Crystal & Symmetry & System & Functional & Result \\
\hline
LuAuAg & I4mm, No. 107 & - & MACE-MPA-0 (machine-learned potential) & min. optical phonon freq. at Γ (imag. as negative) 86.99 cm-1 \\
Nb$_2$Fe$_3$Al & P4/mmm, No. 123 & - & r2SCAN & magnetic moment 0.70 μB per atom \\
Zr$_3$Co$_2$Cu$_3$ & P-62m, No. 189 & uniaxial strain ε = -2.25% along [0001] & PBEsol+DMFT & largest paramagnetic-state d-shell local moment at long times 0.133 μ_B; largest instantaneous d-shell moment m$_{inst}$ 1.411 μ_B; mass enhancement m*/m 1.112 \\
NaInSb & P1, No. 1 & - & PBEsol & lattice parameter along the a axis 4.468 Å; lattice parameter b 5.849 Å; lattice parameter c 7.697 Å; crystal density 4.724 g/cm3; mean nearest-neighbour distance 2.972 Å \\